DFT results

crystal, case, method, remark, C_Q (e²qQ/h) of ¹¹⁵In [MHz]
a-InGaZnO4 cooled at a rate of 3 × 10¹² K/s, "In atom (bonded to 5 O at 2.07 to 2.24 Å), defect-free, quenched sample 2", r2SCAN with semicore states, "such values missed their lab check, which had only other elements; a learned potential made the glass", -214